First-principles data

4H-SiC (space group P63mc), S on C's site next to a vacancy of Si, 4H polytype, charge +1, spin 3/2, on the hexagonal site of Si and the quasi-cubic site of C, about Cs symmetry, nucleus: Si with 4 C at 1.84 to 1.89 Å, 1.84 Å from the atom with the most spin, mean of 4 alike by DD-PBE0 on HSE06 geometries (remark: a state with opposed spins is lower; the ground state is unsure; the isotropic part lacks core polarization) → isotropic part of the ²⁹Si hyperfine tensor 9.92 MHz, anisotropic HF interaction constant b for ²⁹Si (defined by A∥ = a + 2b) 0.18 MHz